Calculated properties

Compound	Symmetry	System	Method	Rough share of the projected density of states at the Fermi level (on Cu) [%]	Rough share of the projected density of states at the Fermi level (on Ge) [%]
Cu	Fm-3m	randomly placed Ge atoms on Cu sites, 5.8 per 100 lattice sites	r²SCAN on PBEsol geometries	95	5